Simulation summary

* KRb3Ni2O4 (Amm2), -1.2% biaxial strain in the (001) plane: SevenNet-l3i5 (machine-learned potential) E(ε) − E(0) 0.964 meV/atom, average in-plane stress (σ_xx + σ_yy)/2 (tensile > 0) -0.576 GPa
* CuSnO2 (P4mm): LDA (remark: doubtful: it includes the strain energy of another functional's geometry) heat of formation -1.01 eV per atom
* PbSiC2 (R3m): SevenNet-0 (machine-learned potential) lowest zone-centre optic mode frequency (negative when imaginary) 139.1 1/cm
* MgCd2Zn2S5 (R3m): MACE-MPA-0 (machine-learned potential) (remark: without LO-TO splitting) ω_max(Γ) 355 1/cm